Calculated properties

With r²SCAN+rVV10, we obtain for rhombohedral Lu2CCl2 (space group No. 166) a stiffness matrix element C11 of 168 GPa, a stiffness matrix element C12 of 36.1 GPa, a stiffness matrix element C13 of 11.2 GPa, a stiffness matrix element C33 of 45.3 GPa, a stiffness matrix element C44 of 10.8 GPa and a stiffness matrix element C14 of -3.2 GPa. Calculations on SrCa2Pd (space group Cmcm) with DFT-r2SCAN yield a stiffness matrix element C11 of 45.7 GPa, a stiffness matrix element C12 of 21.9 GPa, a stiffness matrix element C13 of 21.4 GPa, a stiffness matrix element C22 of 28.9 GPa, a stiffness matrix element C23 of 13.4 GPa and a stiffness matrix element C33 of 34.6 GPa.